Computed values

When PbICl in Pnma is calculated with r²SCAN+rVV10, the static dielectric constant κ is 69. We ran r²SCAN, of the electrons alone on LiBiSeBr2 in Cmcm and found that its linear birefringence is 0.407 and its refr. index is 2.524. We ran r2SCAN on monoclinic CoP<sub>2</sub> in P2<sub>1</sub>/c and found that its Debye average elastic wave velocity (v<sub>m</sub>) is 5.63 km/s, its maximum sound velocity over all directions is 9.37 km/s, its speed of the slowest acoustic mode in its slowest direction is 3.88 km/s, its polycrystalline specific acoustic impedance ρv_L is 43.1 MRayl and its κ<sub>min</sub> (Cahill, 300 K) is 1.40 W/m-K. When HgWO4 in C2/c is calculated with G0W0@r²SCAN (with r²SCAN's spin-orbit coupling added), the smallest direct bandgap in single-shot GW (G₀W₀) with spin–orbit effects is 4.38 eV and the calculated offset of the smallest direct gap above the band gap in G0W0 with SOC is 0.28 eV. When orthorhombic Cd<sub>4</sub>AsSe<sub>2</sub>Cl in Pmn2<sub>1</sub> is calculated with r2SCAN, the formation energy per atom is -0.7 eV atom⁻¹. We ran r²SCAN+rVV10 on tetragonal CsCdSb in P4/nmm and found that its formation energy per atom is -0.5 eV atom⁻¹. We ran r²SCAN+rVV10 on triclinic RbInSi<sub>2</sub>Te<sub>6</sub> in P1 and found that its formation energy per atom is -0.4 eV atom⁻¹. We ran r2SCAN on Li2CN2 in R-3m and found that its static dielectric constant κ is 6. We ran r²SCAN+rVV10 on tetragonal BaTl<sub>2</sub>Se in P4/mmm (no spin) and found that its average volume per atom is 33 Å^3/atom. When trigonal CsLiHfF<sub>6</sub> in P312 is calculated with r2SCAN, the mass density is 4.31 g/cm3 and the atomisation energy per atom is 5.23 eV atom⁻¹. We ran r²SCAN+rVV10 on PuBr3-type DyCl<sub>3</sub> (remark: 4f levels left out) and found that its calculated E<sub>gap</sub> is 4.0 eV. Experiment gives Hg2WO4 (phase not stated) a formation enthalpy of -958 kJ/mol (298 K). When monoclinic Hg<sub>2</sub>WO<sub>4</sub> in P2/c is calculated with r²SCAN+rVV10, the formation energy per atom is -1.5 eV atom⁻¹. When Ga(NH3)H3 in P-3 is calculated with HSE06+D3, the average volume per atom is 12 Å^3/atom. We ran r²SCAN, of the electrons alone, at long wavelengths on tetragonal TlICl in I4/mmm and found that its linear birefringence is 0.751 and its refr. index is 2.245. We ran r²SCAN+rVV10 on monoclinic KTlWO<sub>4</sub> in C2/m and found that its average volume per atom is 18 Å^3/atom. When orthorhombic EuBN in Cmcm is calculated with r2SCAN, the net magnetization is 0.0 μ_B/atom. When K2Na3IO6 in C2/m is calculated with G0W0 with spin-orbit coupling, the calculated E<sub>gap</sub> is 5.3 eV. We ran LDA on orthorhombic AlHS<sub>2</sub> in Pmn2<sub>1</sub> and found that its attenuation length at a wavelength of 30.4 nm from time-dependent DFT is 335.8 nm, its attenuation length at a wavelength of 58.4 nm from time-dependent DFT is 21.1 nm, its reflectivity at 30.4 nm (TDDFT) is 0.23 %, its reflectivity at 58.4 nm (TDDFT) is 9.5 % and its ratio of the absorption depth at 30.4 nm to that at 58.4 nm is 15.9. We ran optB86b-vdW on rhombohedral LiCu in R-3m and found that its formation energy per atom is 0.0 eV atom⁻¹. We ran PBEsol on hexagonal PbTaS<sub>2</sub> in P6<sub>3</sub>/mmc and found that its electron-phonon resistivity at 300 K is 18 micro-ohm cm. We ran r2SCAN on LiMgAu2 in Fm-3m and found that its hyperbolic bandwidth is 0.00 eV, its CIE 1976 a,b chroma is 1, its CIELAB L* is 94, its a* (CIE 1976 L*a*b*) is -1, its CIE b* is 0.00 and its lowest plasma energy ħω_p over all polarisations is 8.37 eV. Measurements on ScN (Fm-3m) find a band gap of 0.9 eV. We ran DD-r²SCANH on rock-salt ScN in Fm-3m and found that its calculated E<sub>gap</sub> is 0.9 eV. When tetragonal LiScSe<sub>2</sub> in I4<sub>1</sub>/amd is calculated with G0W0@r²SCAN (with r²SCAN's spin-orbit coupling added), the smallest direct bandgap in single-shot GW (G₀W₀) with spin–orbit effects is 2.21 eV and the calculated offset of the smallest direct gap above the band gap in G0W0 with SOC is 0.00 eV. We ran PBEsol, for the best-conducting or the mean polarisation on hexagonal ZnAl in P6<sub>3</sub>/mmc (wavelength: 633, thickness: 10) and found that its lowest plasmon energy for the most conductive or the average polarisation is 14.87 eV.